Calculated properties

DFT (r2SCAN) predicts that Pb2O3 (space group R-3c) has a mean electron effective mass of 1.20 m_e. r2SCAN+rVV10 gives Pb5SnS6 (space group C2/m) a mean Bader charge (Pb) of 1.05 e, a mean Bader charge (Sn) of 1.08 e and a mean Bader charge (S) of -1.05 e.